| formula | symmetry | case | functional | E<sub>surf</sub> [J m-2] | experimental value |
|---|---|---|---|---|---|
| (100)-oriented Ta<sub>4</sub>Co<sub>2</sub>N surface | Fd-3m | - | r2SCAN | 3.2 | - |
| BiNiSe | P213 | (110) surface, no spin | r²SCAN+rVV10 | 0.8 | - |
| (100)-oriented magnesium aluminate spinel surface | - | another cut of the same face | r2SCAN | 1.7 | MgAl2O4 (spinel, Fd-3m): mean surface energy = 1.8 J/m² (surface enthalpy, derived indirectly, oxide melt solution calorimetry) |
| (011)-oriented Sm<sub>2</sub>Ir<sub>2</sub>Cu surface | Immm | - | r2SCAN | 1.4 | - |